compound, symmetry, theory, remark, E_f [eV per atom]
trigonal HgSnSe, "P3m1, No. 156", r²SCAN+SOC, -, -0.23
YAuSe2, C2/m, PET-OMAD-S (machine-learned potential), -, -1.06
rhombohedral SnSi7C8, "R3m, No. 160", r²SCAN+SOC, doubtful: it includes the strain energy of another functional's geometry, -0.14
Pd2AlGaTe8, P-1, HSE06, doubtful: it includes the strain energy of another functional's geometry, -0.31
hexagonal CdMoN2, "P6_3mc, No. 186", RPA@r²SCAN, doubtful: it includes the strain energy of another functional's geometry, -0.05
orthorhombic MoRh2Zn, "Pmmm, No. 47", optB86b-vdW, -, -0.24
orthorhombic MgGeZn2SO3, "Pmm2, No. 25", MACE-MPA-0 (machine-learned potential), -, -1.41
trigonal SrZn2Ge2, "P-3m1, No. 164", r2SCAN, -, -0.24